Simulation summary

## RbTh2P3 in P-3m1
r2SCAN+rVV10 results
average volume per atom: 29.5 Å^3/atom

## LiGaAl2O2N2 in Pmc21
DFT-HSE06 results
average volume per atom: 10.5 Å^3/atom

## Nb₅Re₃ in #229
revTPSS results
average volume per atom: 16.3 Å^3/atom

## ScZrMnAl₃ in #186
DFT-r2SCAN results
average volume per atom: 17.6 Å^3/atom

## MgCdGe₂P₄ in #82
r2SCAN+rVV10 results
average volume per atom: 22.0 Å^3/atom

## AgSbSe in #62
r2SCAN+rVV10 results
average volume per atom: 28.9 Å^3/atom

## Cs₂CuMnSe₂S₂ in #43
DFT-r2SCAN results
average volume per atom: 31.1 Å^3/atom

## Ti2Nb4N3Cl5F in Pc
r2SCAN+D4 results
average volume per atom: 16.3 Å^3/atom